Computed values

SiO2 (amorphous, 4.1 surface OH per nm²) was studied in HSE06 ΔSCF on r2SCAN+rVV10 geometries (remark: its lab check passed, but had no case like this; one small patch, and a learned potential made the glass; the surface is metastable, as it has a lower form), where its core-level Si 2p3/2 binding energy (interior line, about 5 Å deep, from the vacuum level, calibrated to one measured line) equals 108.91 eV and its core-level O 1s binding energy (interior line, about 5 Å deep, from the vacuum level, calibrated to one measured line) equals 538.17 eV.

Within HSE06 (partly with r2SCAN force constants) + T-matrix and Boltzmann transport, a vacancy on As's site in zinc-blende InAs [F-43m] (charge +1, no free-carrier scattering, 1e20 defects/cm³, 300 K, relaxation-time approximation) (remark: the same calculation in r2SCAN missed its lab check on dopants that give free carriers; the defect's scattering is probably a little low; a lower structure may have been missed; this charge state may not be the stable one) is found to have a phonon frequency (below which 50% of the heat is carried) of 0.72 THz and a phonon mean free path (below which 50% of the heat is carried) of 390 nm.

Within transition-state theory on r2SCAN+rVV10, (cyclopentadienyl)tris(dimethylamido)hafnium adsorbed on bare C54-TiSi2(001) slab (1.57 nm² supercell) (remark: not checked against measurements; the adsorbed molecule has a nearly broken bond; the slab has a lower form) is found to have a Arrhenius activation energy of molecular desorption (250 °C) of 2.26 eV, a log10 of the prefactor of molecular desorption in s⁻¹ (250 °C) of 22.0, a log10 of the rate constant of molecular desorption in s⁻¹ (150 °C) of -4.9, a log10 of the rate constant of molecular desorption in s⁻¹ (250 °C) of 0.3, a log10 of the rate constant of molecular desorption in s⁻¹ (350 °C) of 3.7 and a log10 of the rate constant of molecular desorption in s⁻¹ (450 °C) of 6.2.

Within HSE06 at r2SCAN's lattice, the vacancy–nitrogen complex (Va_As–N_As) in zincblende gallium(III) arsenide [No. 216] (charge -1, C1 symmetry, local vibrational mode: the highest of 3) is found to have a harmonic wavenumber (64-site cell, one k-point) of 478 cm-1.

Within rev-vdW-DF2, an isolated Ir adatom on clean m-HfO2(-111) (non-reacted adsorption configuration) (remark: the same calculation in r2SCAN+rVV10 missed its lab check; rests on an intact structure that is metastable against reacting with the surface) is found to have a binding energy against the free atom (positive if bound) of 3.07 eV.

Within r2SCAN ΔSCF, an In atom (with a share of the trapped electrons; neighbours O at 2.13, 2.20, 2.21 and 2.40 Å; nearest metal Ga at 2.66 Å; 1.93 Å from the defect) at an O vacancy (charge 0; the missing O was bonded to 1 In and 2 Ga; nearest metals Ga at 1.4 Å, In at 1.9 Å, Ga at 2.0 Å, In at 3.5 Å and In at 3.6 Å) in amorphous In-Ga-Zn oxide (In:Ga:Zn = 4:1:1) (remark: not checked against measurements; a learned potential made the glass) is found to have a core-level In 3d binding-energy shift (relative to its element's mean in the defect-free film) of -0.42 eV.

Within LAK on r2SCAN geometries, heavily Sb-doped ZnO (P6₃mc) at a doping level of 8.8×10²⁰ cm⁻³ (2.08% of Zn replaced) (periodic impurity array (q = 0), undoped r2SCAN latt. params., site sym. 3m, w/o SOC) (remark: the same calculation in HSE06 missed its lab check; another form is close in energy, and other methods may prefer it) is found to have an optical effective mass along c (undoped host with as many electrons in rigid bands) of 0.427 m_e and an optical effective mass perpendicular to c (undoped host with as many electrons in rigid bands) of 0.443 m_e.

The band of the Ga-N stretch of NH2 bonded to Ga (mixed with the antisymmetric Ga-N stretch of NH bonded to three Ga; skeletal bend at NH bonded to three Ga; 6 modes per cell) on NH2/H-terminated GaN(10-10) (one NH2 on each surface Ga, one H on each surface N) (cell area 1.0 nm²) was studied in PBEsol (remark: not checked against measurements; rough, from few k-points), where its infrared intensity (per cell, summed over both in-plane directions) equals 960 km/mol.

the coordination change from octahedral [ScF4(H2O)2]⁻ to trigonal bipyramidal [ScF4(H2O)]⁻ in aqueous medium (spin multiplicity 1 for both) (stoichiometry completed with H₂O(l)) was studied in PBE0-D3(BJ)/SMD//B3LYP-D4 with no outer waters (remark: not checked against measurements), where its standard Gibbs energy change at 25 °C equals 1.3 kJ/mol.

V_O near the interface of m-HfO2 (001) over amorphous SiO2 (6.2 Å deep in the a-SiO2 layer measured from interface 1, bonded to 2 Si) was studied in TASK (remark: one site in one model; one charge is only metastable; includes a wider rearrangement of the stack; not converged with the cell's size; the same calculation in HSE06 missed its lab check), where its transition level above valence band of monoclinic HfO2 (+2/+1) equals 6.56 eV.

Within transition-state theory on optB88-vdW//r2SCAN+rVV10, the reaction O-H* + SiMe3(OMe) → O-SiMe3* + MeOH (SiMe3(OMe) = methoxytrimethylsilane) on a-Al2O3 with an OH site density of 7.2 sites/nm² (1.11 nm² surface unit cell, gas-phase pressure of 10 Pa) (remark: not checked against measurements; one patch of a glass that a learned potential made; the slab has a lower form) is found to have a Arrhenius activation energy of desorption of the gaseous product (250 °C) of 0.68 eV and a log10 of the rate constant of desorption of the gaseous product in s⁻¹ (250 °C) of 11.5.

Within r2SCAN+rVV10, the reaction [C6H5N]H* + TiCl4 → [C6H5N]TiCl3* + HCl at a full inhibitor layer of aniline (bound by aniline → C6H6N* + ½ H2; 4.5 per nm²), less one molecule per cell, on bare TiN(100) (1.78 nm² cell) (remark: not checked against measurements) is found to have a reaction energy (from the separated reactants to the separated products) of -1.23 eV.

Within r2SCAN+rVV10, an unsupported 4-cation-layer (101) slab cleaved from ferroelectric o-Hf0.5Zr0.5O2 (Pca21) (P ∥ c, alternating Hf/Zr planes, unpassivated) (remark: not checked against measurements; the k-mesh can miss a band edge) is found to have an electron affinity (from the bulk band edge, polarization's positive face) of 1.42 eV and an electron affinity (from the bulk band edge, polarization's negative face) of 2.36 eV.

Within scalar-relativistic CCSD(T), an isolated pair of neutral Be and Cr atoms (lowest electronic state found, spin-unrestricted) (remark: unlike r2SCAN's) is found to have a net number of unpaired spins (1.6 Å apart) of 6.

Within B2GP-PLYP-D3(BJ)//ωB97X-D3(BJ), the gas-phase dissociation MoH2Cl → MoH2 + Cl (remark: not checked against measurements) is found to have a bond dissociation energy at 0 K of 3.97 eV.

Within rev-vdW-DF2, MoO2Cl* on Mo(321) (remark: this method missed its lab check on binding energies) is found to have a harmonic free energy of adsorption at 10 Pa (200 °C) of -5.20 eV, a harmonic free energy of adsorption at 10 Pa (300 °C) of -4.90 eV and a harmonic free energy of adsorption at 10 Pa (400 °C) of -4.60 eV.

Within r2SCAN+rVV10, a surface O atom (bonded to Si, and to Mo of the adsorbate; level with the adsorbate-free surface's top heavy atom) beside the adsorbed product of the step O-H* + MoO2Cl2 → O-MoO2Cl* + HCl on (2×1)-reconstructed Si(100) surface with one Si–OH and one Si–H per dimer, all Si–OH on the same side of the row (surface concentration Γ = 0.85 nm⁻²) (remark: the product may have lower forms) is found to have a bond length O-Si of 1.68 Å and a bond length O-Mo (to the adsorbate) of 1.86 Å.

Within HISS, H interstitial in amorphous In-Zn-O (In:Zn = 1:1) (averaged over samples) (remark: a learned potential made the glass; not checked against measurements) is found to have a transition level below conduction band (+1/-1, between each charge's most stable site, counting only the hydride at -1) of -0.78 eV.

Within r2SCAN with a full core hole, an O atom (neighbours Ga at 1.90 Å (which has 3 O), Ga at 1.91 Å (4 O), Zn at 2.17 Å (5 O), In at 2.19 Å (5 O); 2.96 Å from the defect) at an O vacancy (charge 0; the missing O was bonded to 1 In and 2 Ga; nearest metals Ga at 1.5 Å, Ga at 1.6 Å, In at 2.7 Å, Zn at 3.3 Å and In at 3.5 Å) in amorphous indium gallium zinc oxide with an atomic ratio of In:Ga:Zn = 1:3:2 (remark: such values missed their lab check; a learned potential made the glass) is found to have a shift of the onset of the O K-edge absorption (relative to the same atom without the defect) of -0.39 eV and a shift of the centroid of the O K-edge absorption (relative to the same atom without the defect) of 0.04 eV.

A C atom (in CH3; bonded to 3 H, and to Al of the surface) of reacted SiHMe3 (split into C2H7Si (on Al and N) and CH3 (on Al)) on bare AlN(10-10) surface (surface concentration Γ = 1.08 nm⁻²) was studied in r2SCAN+rVV10 (remark: other products may be lower), where its shortest bond length C-H equals 1.09 Å, its longest bond length C-H equals 1.10 Å, its bond length C-Al (to the surface) equals 1.98 Å and its height above the adsorbate-free surface's top heavy atom equals 2.1 Å.

The (101) face of orthorhombic hafnium monosilicide [No. 62] (outer planes as cut: Si/HfSi/Hf/Hf at depths of 0.0/0.4/1.5/1.9 Å, axes: 6.9 × 3.8 × 5.2 Å) was studied in rev-vdW-DF2 (remark: not checked against measurements), where its work function equals 4.78 eV.

Within rev-vdW-DF2, the surface reaction RuCl4(ads) + B(ads) → RuCl3(ads) + BCl(ads) on Ru(0001) (remark: the saddle is only one stage's, and another may be higher; DFT didn't follow the whole path) is found to have a Ru-Cl distance in the transition state (breaking bond) of 2.51 Å, a Cl-B distance in the transition state (forming bond) of 2.12 Å, a magnitude of the transition state's imaginary frequency (rigid slab) of 85 cm-1, a net Bader charge on the adsorbate in the transition state of -0.97 e and a zero-point correction to the forward barrier of -0.02 eV.

Within HSE06 on r2SCAN geometries, a Zn atom (bonded to 4 O; 3.74 Å from the defect) at interstitial H (charge -1; as a hydroxyl; nearest metals In at 2.4 Å, In at 2.5 Å, Ga at 2.9 Å, Ga at 2.9 Å and In at 3.1 Å) in amorphous In-Ga-Zn oxide (In:Ga:Zn = 4:2:3) (remark: such values missed their lab check; a learned potential made the glass; it may ionize in a larger cell; metals trap two of the electrons, and in HSE06 such forms are almost never as stable as charge +1; includes a lasting rearrangement of the glass) is found to have a quadrupole coupling C_Q of ⁶⁷Zn of -25.3 MHz.

a neutral Be atom interacting with a neutral Zn atom in vacuum (ΔE = E_pair − ΣE_atom, lowest electronic state identified) was studied in scalar-relativistic CCSD(T) (remark: not checked against measurements), where its interaction energy (0.1 Å apart) equals 8511.7 eV, its interaction energy (0.125 Å apart) equals 5929.4 eV, its interaction energy (0.15 Å apart) equals 4312.7 eV, its interaction energy (0.2 Å apart) equals 2459.4 eV, its interaction energy (0.25 Å apart) equals 1509.2 eV and its interaction energy (0.3 Å apart) equals 986.8 eV.

O on an outer site of N in free-standing monolayer WSi2N4 was studied in r2SCAN+rVV10 (remark: not checked against measurements), where its formation energy when neutral (from O2 gas and N2 gas) equals 0.67 eV.

B4-type GaN with 41.7% of its cation sites occupied by Sc, columnar dopant ordering along the c axis (σ = 0, Ga28Sc20N48 supercell, monodomain) was studied in r2SCAN (remark: not checked against measurements), where its elastic constant C11 equals 276 GPa, its elastic constant C12 equals 142 GPa, its elastic constant C13 equals 123 GPa, its elastic constant C33 equals 217 GPa and its elastic constant C44 equals 79 GPa.

H adlayer on δ-Ni2Si (100) with Ni termination, indexed with b < a < c (surface cell area 1.05 nm²) was studied in optB88-vdW//rev-vdW-DF2 (remark: not checked against measurements; the surface itself rearranges; at best metastable in rev-vdW-DF2), where its mean formation energy per adsorbate (23.9 per nm², against H2(g)) equals 0.16 eV.

Within ωB97X-D3(BJ), gaseous PdCp(NH2)⁻ (doublet, rearranged, anion of: amido(cyclopentadienyl)palladium) is found to have a shortest Pd-C distance of 2.239 Å and a Pd-N distance of 1.990 Å.

CHCCCH2CHCO adsorbed on Rh(211) was studied in optB88-vdW//rev-vdW-DF2 (remark: the same calculation in rev-vdW-DF2 missed its lab check), where its formation energy (against CH4(g), H2O(g) and H2(g)) equals 6.01 eV.

Within CCSD(T)//ωB97X-D3(BJ), gaseous BCl2(NEtMe) (name: dichloro(ethylmethylamino)borane) (remark: not checked against measurements) is found to have an adiabatic ionization energy of 9.10 eV.

the reaction NO* → N* + O* on N-terminated ε-TaN(10-11) was studied in rev-vdW-DF2 (remark: not checked against measurements), where its reaction energy (each species adsorbed separately) equals -2.80 eV.

a 5-layer stack of MoS2 in AbA BcB CbC BaB AcA stacking (stacking listed bottom to top, anions in uppercase) was studied in HSE06 on r2SCAN+rVV10 geometries (remark: not checked against measurements), where its mean electrostatic potential at layer 2's atoms minus layer 1's (from the bottom) equals -43.7 mV, its mean electrostatic potential at layer 3's atoms minus layer 2's (from the bottom) equals -0.6 mV, its mean electrostatic potential at layer 4's atoms minus layer 3's (from the bottom) equals -51.0 mV and its mean electrostatic potential at layer 5's atoms minus layer 4's (from the bottom) equals -57.2 mV.